Simulation summary

Calculations on dilute-limit Al incorporation in orthorhombic Ni2Si with r²SCAN (remark: it replaces Si; with a chemical potential of -1.27 eV for the replaced atom) yield a heat of solution from its element of -1.32 eV.
With r²SCAN, we obtain for dilute-limit Sn incorporation in Nb2CS MAX phase (P6_3/mmc) (remark: it replaces S; with a chemical potential of -2.07 eV for the replaced atom) a heat of solution from its element of 1.30 eV.
Calculations on a dilute Sr solute in Y5Ru2 (C2/c) with r²SCAN (remark: it replaces Y; with a chemical potential of -0.26 eV for the replaced atom) yield a heat of solution from its element of 0.76 eV.
Calculations on dilute-limit In incorporation in intermetallic LaNiSn (Pnma) with r²SCAN (remark: it replaces Sn; with a chemical potential of -0.92 eV for the replaced atom) yield a heat of solution from its element of -0.37 eV.
With r²SCAN, we obtain for dilute-limit Rh incorporation in cubic TaN (remark: it replaces Ta; with a chemical potential of -0.6 eV for the replaced atom) a heat of solution from its element of 1.95 eV.
Calculations on dilute-limit Si incorporation in intermetallic Ti3Rh2In3 (P-62m) with r²SCAN (remark: it replaces Rh; with a chemical potential of -1.35 eV for the replaced atom) yield a heat of solution from its element of -0.40 eV.
With r²SCAN, we obtain for dilute-limit Ni incorporation in fluorite-type CoSi2 (remark: it replaces Co; with a chemical potential of -1.2 eV for the replaced atom) a heat of solution from its element of -1.48 eV.
With r²SCAN, we obtain for the dilute point defect F_C in alpha-Ta2C (P-3m1) (remark: with a chemical potential of -2.09 eV for the replaced atom) a heat of solution from its element of -0.64 eV.
Calculations on dilute-limit Mn incorporation in intermetallic Zr6CoGa2 (P-62m) with r²SCAN (remark: it replaces Ga; with a chemical potential of -1.59 eV for the replaced atom) yield a heat of solution from its element of 0.03 eV.
Calculations on dilute-limit W incorporation in Mn (I-43m) with r²SCAN (remark: it replaces Mn) yield a heat of solution from its element of 0.24 eV, a change of volume of -4.5 Å³ per solute atom and a solute moment of 0.1 μB.
Calculations on dilute-limit Si incorporation in intermetallic FeCo3 (Fm-3m) with r²SCAN (remark: it replaces Co; with a chemical potential of 0.0 eV for the replaced atom) yield a heat of solution from its element of -1.12 eV.
With r²SCAN, we obtain for the dilute point defect N_C in molybdenum carbide Mo2C (Pbcn) (remark: with a chemical potential of -0.4 eV for the replaced atom) a heat of solution from its element of -0.91 eV.